First-principles data

At the HSEsol level, Ba_La in LaIn2Sn (P4/mmm, no. 123) (substituted fraction x = 1/8) shows a density of states within about 0.4 eV of the Fermi energy of 0.415 states/eV per atom.